## 2×1-reconstructed Ge(001), otherwise H-terminated, reaction SiHCl3(g) → SiHCl2* + Cl* (dissociative adsorption; SiHCl2 goes to the Ge atom and Cl to the Si atom) at the two atoms of one dimer (bare Ge and bare Si), 2.56 nm² cell
transition-state theory on HSE06-D3(BJ)//r²SCAN+rVV10 results
remark: r2SCAN+rVV10 missed its lab check on barriers
log10 of the number of barrier crossings per second per free site from the gas at 1 Torr, 300 °C: 2.9
log10 of the number of barrier crossings per second per free site from the gas at 1 Torr, 400 °C: 2.6
log10 of the number of barrier crossings per second per free site from the gas at 1 Torr, 500 °C: 2.4
log10 of the rate constant in s⁻¹ from the adsorbed state at 300 °C: 8.9
log10 of the rate constant in s⁻¹ from the adsorbed state at 400 °C: 9.3
log10 of the rate constant in s⁻¹ from the adsorbed state at 500 °C: 9.6

## vacancy on the Pd sublattice at the Si-terminated (001) surface of MnP-type PdSi, ideal cut, lowest-energy termination
r²SCAN results
remark: this method missed its lab check on pure metals' adatoms; its lowest form is Si vacancy plus Pd vacancy plus Si adatom; a lower path may exist; a lower form of the defect may exist; may depend on the cell's size; this ideal face wouldn't be stable in equilibrium
E_m (∥ [010]): 1.88 eV
hopping barrier along [010] measured from the deepest metastable state on the hop path: 0.94 eV
E‡ for migration parallel to [010], relative to the unreconstructed defect configuration: 1.77 eV